orthorhombic Ca2RuPtSn4 (Amm2, no. 38); r2SCAN; average interband ε₂ between 800 and 2500 nm: 27
tetragonal DyCu2Si2 (I4/mmm, no. 139); r2SCAN; average interband ε₂ between 800 and 2500 nm: 18
hexagonal ZrZnGa (P63/mmc, no. 194); r2SCAN; average interband ε₂ between 800 and 2500 nm: 21
tetragonal Sr2MgIr4Sb3 (P-4m2, no. 115); r2SCAN; average interband ε₂ between 800 and 2500 nm: 29
Ho4NiB14 (P4/mnc); r2SCAN; average interband ε₂ between 800 and 2500 nm: 31
Ba4Ir2CuZn (P-6m2); r²SCAN+rVV10; average interband ε₂ between 800 and 2500 nm: 25
hexagonal MgPd6Te2 (P-62m, no. 189); r2SCAN; average interband ε₂ between 800 and 2500 nm: 38
La3Ir2Cu4 (C2/m); r2SCAN; average interband ε₂ between 800 and 2500 nm: 32
Zr2TiInC (P4/mmm); r2SCAN; average interband ε₂ between 800 and 2500 nm: 18
SrMg2Cu2 (I4/mmm); r2SCAN; average interband ε₂ between 800 and 2500 nm: 35
tetragonal CaCuZnGe2 (I-4m2, no. 119); r2SCAN; average interband ε₂ between 800 and 2500 nm: 11
hexagonal Ba4Al3Ge5 (P-6m2, no. 187); r2SCAN; average interband ε₂ between 800 and 2500 nm: 13
orthorhombic TiPtZn (Cmcm, no. 63); r2SCAN; average interband ε₂ between 800 and 2500 nm: 39
tetragonal Ba2Pd7ZnP3 (I-4m2, no. 119); r2SCAN; average interband ε₂ between 800 and 2500 nm: 29
Pt3In (I4/mmm); r2SCAN; average interband ε₂ between 800 and 2500 nm: 51
trigonal Hf2NiAu3Al2 (P3m1, no. 156); r2SCAN; average interband ε₂ between 800 and 2500 nm: 24
hexagonal Y6NiAl2 (P-62m, no. 189); r2SCAN; average interband ε₂ between 800 and 2500 nm: 28
tetragonal Sc3RuRh2 (P4/mmm, no. 123); r2SCAN; average interband ε₂ between 800 and 2500 nm: 37
tetragonal HfVN (P4/nmm, no. 129); r2SCAN; average interband ε₂ between 800 and 2500 nm: 23
monoclinic ZrPd8Ga2 (C2/m, no. 12); r2SCAN; average interband ε₂ between 800 and 2500 nm: 43
In3Se2 (Fdd2); r²SCAN+rVV10; average interband ε₂ between 800 and 2500 nm: 21
orthorhombic La3GeC (Pmc21, no. 26); r2SCAN; average interband ε₂ between 800 and 2500 nm: 14
hexagonal CaMo13P9 (P-6m2, no. 187); r2SCAN; average interband ε₂ between 800 and 2500 nm: 50
tetragonal Ba2Mg4Sn3Bi (P-4m2, no. 115); r2SCAN; average interband ε₂ between 800 and 2500 nm: 8.2
La2RuIn3 (P63/mmc); r2SCAN; average interband ε₂ between 800 and 2500 nm: 35
monoclinic Zr4Ir2In5 (P2/m, no. 10); r2SCAN; average interband ε₂ between 800 and 2500 nm: 39
rhombohedral La3Ni8Ga (R3m, no. 160); r2SCAN; average interband ε₂ between 800 and 2500 nm: 40
orthorhombic SrPd2Sb (Pnma, no. 62); r2SCAN; average interband ε₂ between 800 and 2500 nm: 15
monoclinic Y2RuSnSi (C2/m, no. 12); r2SCAN; average interband ε₂ between 800 and 2500 nm: 24
monoclinic LaHfNbN3 (P21/m, no. 11); r2SCAN; average interband ε₂ between 800 and 2500 nm: 15
orthorhombic FePd3Pt2 (Cmmm, no. 65); r2SCAN; average interband ε₂ between 800 and 2500 nm: 59
orthorhombic NbW6Mo (Cmmm, no. 65); r2SCAN; average interband ε₂ between 800 and 2500 nm: 26